Simulation summary

With PBEsol, we obtain for YSc2InN4 (Pmm2) (-1% biaxial strain in the (001) plane) a hole mass (harmonic mean over directions) of 0.469 m_e, an energy relative to the unstrained cell of 3.349 meV/atom and a mean in-plane stress, positive in tension of -4.203 GPa.
Calculations on Ti₂N₂O (Cmc2₁) with LDA (remark: doubtful) yield a hole mass (harmonic mean over directions) of 1.823 m_e.